Q: What does hybrid DFT (HSE06) give for a Ga atom (bonded to 4 O at 1.84 to 1.87 Å; 2.4 Å from the defect's centre; 2.3 Å into the amorphous InGa3Zn2O8 from the interface) at an O vacancy with added H (charge +3; 4.2 Å into the amorphous InGa3Zn2O8 from the interface) in a stack of amorphous HfO2 on amorphous InGa3Zn2O8 (remark: one small model of the interface; includes a wider rearrangement of the stack; atoms move off their sites; the passivant doesn't stay bonded at the defect)?
A: The IAO partial charge on Ga in the ground state is 1.10 e.

Task: estimate the hybrid DFT (HSE06) result for a Ga atom (bonded to 1 O at 1.91 Å and 3 N at 1.93 to 1.97 Å; 3.5 Å from the defect's centre; 0.9 Å into the Al0.25Ga0.75N from the interface at the Ga face (0001) of Al0.25Ga0.75N) at interstitial H (charge +1; 0.7 Å into the amorphous Al2O3 from the interface at the Ga face (0001) of Al0.25Ga0.75N) in a stack of Al2O3-on-Al0.25Ga0.75N heterostructure with (0001) substrate orientation (remark: one small model of the interface; the glass has partly ordered; a bond of the stack has broken).
Answer: IAO partial charge on Ga in the ground state 0.94 e